According to rev-vdW-DF2, the band of the O-H stretch of hydrogen-bonded OH bonded to Si (the 4th highest in wavenumber of 4 such; one mode per cell) at the reacting site before the step Si-O-H* + HfCl4 → Si-O-HfCl3* + HCl (earlier: SiCl4 binds at O-H and loses Cl as HCl, then H2O replaces the grafted group's Cl with OH, releasing HCl (three times)) on α-cristobalite SiO2(101) with a single-silanol density of 4.9 nm⁻² (1.6 nm² per periodic cell) (remark: such values missed their lab check in r2SCAN+rVV10) has a harmonic wavenumber of 3262 cm-1.
At the rev-vdW-DF2 level, the band of the symmetric N-C stretch of CH3 bonded to N (mixed with the rock of CH3 bonded to N; Si-N stretch of N bonded to two C and Si; one mode per cell) at the reacting site after the step SiMe3(NMe2) → SiMe3* + NMe2* on bare (0001) surface of β-Si3N4 (1.5 nm² per periodic cell) (remark: such values missed their lab check in r2SCAN+rVV10; the product may have lower forms) shows a harmonic wavenumber of 988 cm-1.
According to rev-vdW-DF2, the band of the antisymmetric Al-N stretch of NH bonded to three Al (9 modes per cell) on AlN(10-10), with one OH on each top Al and one H on each top N (0.9 nm² cell) has a harmonic wavenumber (intensity-weighted mean) of 642 cm-1.
According to r²SCAN+rVV10, the band of the symmetric Ru-Si stretch of Si bonded to three Ru (one mode per cell) at the reacting site after the step SiH2* → SiH* + H* (earlier: SiH4 dissociates at its bond to H, then the fragment gives H to the face) on bare Ru(0001) surface (1.0 nm² per periodic cell) (remark: such values missed their lab check in r2SCAN+rVV10; one H had left the Si atom beforehand, which the equation doesn't show; the product may have lower forms) has a harmonic wavenumber of 379 cm-1 and a harmonic wavenumber with D in place of H of 378 cm-1.